DFT results

Within r²SCAN, Mo₆CdB₆ (#119) is found to have a bulk modulus of 221 GPa.

GdTiSiO₅ (#55) was studied in r²SCAN+U, where its bulk modulus equals 194 GPa.